Q: What does rev-vdW-DF2 give for Cs2HgPdBr6 (I4/mmm)?
A: The E_f is -1.02 eV/atom.

Q: What does r²SCAN+rVV10 give for KNaBi2 (P4/mmm)?
A: The E_f is -0.41 eV/atom.

Q: What does r²SCAN+rVV10 give for Sb(TeO3)Br (P3m1)?
A: The E_f is -1.07 eV/atom.

Q: What does hybrid DFT (HSE06) give for BaIn2Te4 (I422)?
A: The E_f is -0.94 eV/atom.

Task: estimate the r²SCAN+rVV10 result for LaNiN (P42/mmc).
Answer: E_f -0.99 eV/atom

Task: estimate the DFT (r2SCAN) result for CaLuSe2 (I4_1/amd).
Answer: E_f -2.02 eV/atom

Q: What does DFT (PBEsol) give for ZrPtP (Pnma)?
A: The E_f is -1.18 eV/atom.

Measurements on ScAl2 (Fd-3m) find a formation enthalpy of -141.6 kJ/mol (reaction calorimetry).
Q: What does DFT (r2SCAN) give for ScAl2 (P6_3/mmc)?
A: The E_f is -0.52 eV/atom.

Q: What does r²SCAN+rVV10 give for Tl2SnSeS (R3m)?
A: The E_f is -0.42 eV/atom.

Q: What does DFT (r2SCAN) give for PbTaSbO6 (P312)?
A: The E_f is -2.11 eV/atom.

Task: estimate the DFT (r2SCAN) result for Y4Pt3Si (Pmn2_1).
Answer: E_f -1.22 eV/atom

Task: estimate the DFT (r2SCAN) result for SrHgBi (P3m1) (spin polarization neglected).
Answer: E_f -0.63 eV/atom

Experimentally, Sn(OH)2 (phase not stated) has a formation enthalpy of -561.1 kJ/mol (298 K).
Task: estimate the r²SCAN+rVV10 result for Sn(OH)2 (C2/c).
Answer: E_f -1.17 eV/atom

Q: What does r²SCAN+rVV10 give for TlSe3Cl (P2)?
A: The E_f is -0.44 eV/atom.

As measured, Mo2B (tetragonal, I4/mcm) has a formation enthalpy of -106.8 kJ/mol, or -0.369 eV/atom.
Task: estimate the DFT (PBEsol) result for Mo2B (Cmcm).
Answer: E_f -0.35 eV/atom

Q: What does DFT (r2SCAN) give for Ca2Mg(BO3)2 (R-3m)?
A: The E_f is -3.00 eV/atom.

Task: estimate the DFT (r2SCAN) result for Sc2OSe2 (I4/mmm).
Answer: E_f -2.35 eV/atom

Q: What does DFT (r2SCAN) give for KYSi (P4/nmm)?
A: The E_f is -0.36 eV/atom.

Task: estimate the DFT (r2SCAN) result for HfTaSb (I4/mmm).
Answer: E_f -0.41 eV/atom

Q: What does r²SCAN+rVV10 give for KGeCl3 (R-3)?
A: The E_f is -1.47 eV/atom.

Task: estimate the DFT (r2SCAN) result for Fe2NiRh (I4/mmm).
Answer: E_f -0.11 eV/atom

Task: estimate the r²SCAN+rVV10 result for PdPt2Tl3 (Cmmm).
Answer: E_f -0.18 eV/atom

Task: estimate the DFT (r2SCAN) result for YCd3 (Pm-3m).
Answer: E_f -0.28 eV/atom

In experiments on Ba(IO3)2 (C2/c), the formation enthalpy is -997.5 kJ/mol, or -1.149 eV/atom (298 K).
Q: What does optB86b-vdW give for Ba(IO3)2 (Cm)?
A: The E_f is -1.15 eV/atom.